r²SCAN+rVV10 run on Ni4Rh [I4/mmm, no. 139], (101)-oriented surface, thickness t = 10.0 Å finished: electronic DOS in a window of about ±0.2 eV centered on the Fermi energy = 1.029 states/eV per atom, near-E_F spin polarization = -63.03 %, largest single-site spin moment (m_max) = 0.968 μ_B
vdW-DF run on Nb5Ge [Cmmm], (010) surface, 6.8 Å film finished: electronic DOS in a window of about ±0.2 eV centered on the Fermi energy = 1.139 states/eV per atom
r2SCAN meta-GGA run on AlBa2Pt [R3m, no. 160], (11-20)-oriented surface, thickness t = 8.9 Å finished: electronic DOS in a window of about ±0.2 eV centered on the Fermi energy = 0.787 states/eV per atom
HSE06 hybrid DFT run on Ag5Ba3 [Cmcm, no. 63], (110)-oriented surface, thickness t = 8.9 Å finished: electronic DOS in a window of about ±0.2 eV centered on the Fermi energy = 0.500 states/eV per atom
DFT-LDA run on IrScTi [P-62m, no. 189] finished: electronic DOS in a window of about ±0.2 eV centered on the Fermi energy = 1.208 states/eV per atom
r²SCAN+SOC run on W3RuIr2 [P4/mmm], (101) surface, 10.7 Å film finished: electronic DOS in a window of about ±0.2 eV centered on the Fermi energy = 0.824 states/eV per atom
HISS run on Cr5V4 [I4/mmm, no. 139], (110)-oriented surface, thickness t = 6.1 Å finished: electronic DOS in a window of about ±0.2 eV centered on the Fermi energy = 0.674 states/eV per atom
HSE06 hybrid DFT run on Ga4LaTi2, (100)-cut slab, about 14 Å thick, orientation given in the ordered crystal's axes, with indium in place of the outermost gallium finished: electronic DOS in a window of about ±0.2 eV centered on the Fermi energy = 0.787 states/eV per atom
HSE06 hybrid DFT run on Sc2AsSb [R-3m] finished: electronic DOS in a window of about ±0.2 eV centered on the Fermi energy = 0.117 states/eV per atom
HSE06 hybrid DFT run on CoSn [P6_3/mmc, no. 194], (10-10)-oriented surface, thickness t = 13.3 Å finished: electronic DOS in a window of about ±0.2 eV centered on the Fermi energy = 0.468 states/eV per atom
TM run on AuIn2Pd [Fm-3m, no. 225], (110)-oriented surface, thickness t = 4.7 Å (remark: doubtful) finished: electronic DOS in a window of about ±0.2 eV centered on the Fermi energy = 0.353 states/eV per atom
r²SCAN+D4 run on AgSr8 [I4/mmm, no. 139], (001)-oriented surface, thickness t = 8.8 Å (remark: doubtful) finished: electronic DOS in a window of about ±0.2 eV centered on the Fermi energy = 1.089 states/eV per atom
r2SCAN meta-GGA run on Au6BaGe [R-3m, no. 166], (10-10)-oriented surface, thickness t = 9.8 Å finished: electronic DOS in a window of about ±0.2 eV centered on the Fermi energy = 0.273 states/eV per atom
HSE06 hybrid DFT run on Au2InZn2 [I4/mmm, no. 139], (101)-oriented surface, thickness t = 10.7 Å finished: electronic DOS in a window of about ±0.2 eV centered on the Fermi energy = 0.253 states/eV per atom
optB88-vdW run on CoCr3 [Cmcm, no. 63], (001)-oriented surface, thickness t = 8.0 Å (remark: doubtful) finished: electronic DOS in a window of about ±0.2 eV centered on the Fermi energy = 1.254 states/eV per atom, near-E_F spin polarization = 31.59 %, largest single-site spin moment (m_max) = 1.542 μ_B
r2SCAN meta-GGA run on 1T-NbTe2 [P-3m1, no. 164], 2D sheet, layer count 1 finished: electronic DOS in a window of about ±0.2 eV centered on the Fermi energy = 0.718 states/eV per atom
MS0 run on BaNiSb [P2_13, no. 198], (001)-oriented surface, thickness t = 13.6 Å finished: electronic DOS in a window of about ±0.2 eV centered on the Fermi energy = 0.579 states/eV per atom
OFR2 run on Sc4TiN4 [I4/m], (100) surface, 13.9 Å film finished: electronic DOS in a window of about ±0.2 eV centered on the Fermi energy = 0.483 states/eV per atom
PBEsol+SOC run on AsFeMn [F-43m, no. 216] finished: electronic DOS in a window of about ±0.2 eV centered on the Fermi energy = 0.883 states/eV per atom, largest single-site spin moment (m_max) = 2.402 μ_B, largest orbital moment magnitude on any atom = 0.012 μ_B; vs experiment: AsFeMn (P4/nmm): ordered moment 3.6 μB (for Mn, neutron diffraction)
mBEEF run on hcp Au [P63/mmc], (11-20) surface, 8.6 Å film (remark: doubtful) finished: electronic DOS in a window of about ±0.2 eV centered on the Fermi energy = 0.229 states/eV per atom
r2SCAN meta-GGA run on B2 CoZr [Pm-3m, no. 221], (110)-oriented surface, thickness t = 11.1 Å (remark: not the ground state) finished: electronic DOS in a window of about ±0.2 eV centered on the Fermi energy = 0.624 states/eV per atom, near-E_F spin polarization = 19.52 %, largest single-site spin moment (m_max) = 1.489 μ_B
GGA-PBEsol run on Al3Co2Pd [P4/mmm, no. 123], (110)-oriented surface, thickness t = 5.9 Å finished: electronic DOS in a window of about ±0.2 eV centered on the Fermi energy = 0.675 states/eV per atom, near-E_F spin polarization = -22.93 %, largest single-site spin moment (m_max) = 0.620 μ_B
DFT-LDA run on NbMo [Pm-3m], (110) surface, 6.8 Å film finished: electronic DOS in a window of about ±0.2 eV centered on the Fermi energy = 1.185 states/eV per atom
BEEF-vdW run on Bi2HfP2Ti3 [P3m1, no. 156], (11-20)-oriented surface, thickness t = 5.5 Å (remark: doubtful) finished: electronic DOS in a window of about ±0.2 eV centered on the Fermi energy = 0.426 states/eV per atom
vdW-DF2 run on Al4PdY5 [P4/mmm, no. 123], (110)-oriented surface, thickness t = 10.0 Å finished: electronic DOS in a window of about ±0.2 eV centered on the Fermi energy = 0.703 states/eV per atom
HSE06 hybrid DFT run on CrIr2Pd [R-3m], (10-10) surface, 7.7 Å film finished: electronic DOS in a window of about ±0.2 eV centered on the Fermi energy = 0.632 states/eV per atom
SCAN+rVV10 run on Y2Pt2In [P4/mbm], (100) surface, 3.8 Å film (remark: doubtful) finished: electronic DOS in a window of about ±0.2 eV centered on the Fermi energy = 0.919 states/eV per atom
HSE06 hybrid DFT run on Hf2PdSi2 [C2/m, no. 12], (100)-oriented surface, thickness t = 17.9 Å finished: electronic DOS in a window of about ±0.2 eV centered on the Fermi energy = 0.302 states/eV per atom
GGA-PBEsol run on NbSi [P213] finished: electronic DOS in a window of about ±0.2 eV centered on the Fermi energy = 0.527 states/eV per atom
GGA-PBEsol run on Hf2Te, (100)-cut slab, around 8 angstroms thick, outermost hafnium swapped out for titanium finished: electronic DOS in a window of about ±0.2 eV centered on the Fermi energy = 1.008 states/eV per atom, near-E_F spin polarization = 1.15 %, largest single-site spin moment (m_max) = 0.282 μ_B
r2SCAN meta-GGA run on Co3Cu3Ta2 [Cm, no. 8] finished: electronic DOS in a window of about ±0.2 eV centered on the Fermi energy = 0.463 states/eV per atom
BEEF-vdW run on Ti3MoC4 [C2/m] finished: electronic DOS in a window of about ±0.2 eV centered on the Fermi energy = 0.337 states/eV per atom